- BiCuI$_{4}$ in #91: DFT-r2SCAN crystal density 5.59 g/cm^3, energy relative to competing phases 42 meV atom⁻¹, energy of cohesion 2.25 eV/atom